Simulation summary

When the initial uptake of (cyclopentadienyl)tris(dimethylamido)hafnium with no inhibitor on bare Cu(111) versus amorphous SiO2 with 4.1 Si-CH3 per nm² (precursor partial pressure 10 Pa) is calculated with transition-state theory on optB88-vdW//r2SCAN+rVV10 (no better than guessing on published processes) (remark: r2SCAN+rVV10 missed its lab check on sticking probabilities; first steps on ideal surfaces, not a film's selectivity; one patch of a glass that a learned potential made; the limits are for a further step that takes 1 s or no time; the slab may have a lower form; this approach missed its lab check on selectivity; uptake on Cu(111) may be too high), the lower limit of log10 of the uptake rate on Cu(111) over that on methylated SiO2 (150 °C) is 9.7, the lower limit of log10 of the uptake rate on Cu(111) over that on methylated SiO2 (250 °C) is 8.4, the lower limit of log10 of the uptake rate on Cu(111) over that on methylated SiO2 (350 °C) is 7.2, the upper limit of log10 of the uptake rate on Cu(111) over that on methylated SiO2 (150 °C) is 13.2, the upper limit of log10 of the uptake rate on Cu(111) over that on methylated SiO2 (250 °C) is 13.8 and the upper limit of log10 of the uptake rate on Cu(111) over that on methylated SiO2 (350 °C) is 13.8.